{"formula": "La4Ce3AcN8", "sg": "R-3m, No. 166", "xc": "r2SCAN", "electrons per atom (filled shells, La 5d)": 1.4, "band centre from the Fermi level (filled shells, La 5d) [eV]": -2.41, "electrons per atom (filled shells, La 4f)": 0.2, "band centre from the Fermi level (filled shells, La 4f) [eV]": -2.16, "electrons per atom (filled shells, Ce 5d)": 1.6, "band centre from the Fermi level (filled shells, Ce 5d) [eV]": -2.55}